Al5Sb3Te3 (P2221); HSE; calculated band-gap energy 1.63 eV